We ran GLLB-SC on B₂NP (space group P6̄m2, hexagonal) and found that its calculated E_g^dir is 0.653 eV.